Calculated properties

F interstitial solute at the 70° (10 -6 -4 1)/(8 -6 -2 -9) asymmetric GB in hcp-Ru, site ranked 57 of 79 by stability with a machine-learned interatomic potential (1 = most stable), 0.99 solute atoms/nm² | r²SCAN (remark: not checked against measurements; it moved off that site as it relaxed) | segregation energy from its most stable site in bulk Ru (negative if bound): -2.40 eV